{"compound": "magnesium hydride", "space_group": "Imma, #74", "system": "relaxed from C2/m", "method": "PET-MAD-S 1.6 (machine-learned potential)", "energy relative to the rutile structure [meV/atom]": 128.3}
{"compound": "rutile magnesium fluoride", "system": "relaxed from the Pnnm structure", "method": "PBEsol", "remark": "doubtful: it includes the strain energy of another functional's geometry", "energy relative to the rutile structure [meV/atom]": -0.02}